First-principles data

crystal & space group & case & functional & remark & d$_{min}$(O–O) [Å] & d$_{min}$(O–Ni) [Å] & d$_{min}$(O–Al) [Å] & d$_{min}$(Ni–Ni) [Å] & d$_{min}$(Ni–Al) [Å] & d$_{min}$(Al–Al) [Å] \\
\hline
trigonal Al3 Ni2 & P$\bar{3}$m1 & O atoms dispersed at random in the lattice interstices, 6.0 per 100 lattice sites, begun near sites of Ni, with those atoms pushed between the sites instead & DFT-PBEsol & not fully relaxed & 2.72 & 2.96 & 1.71 & 2.60 & 2.32 & 2.62 \\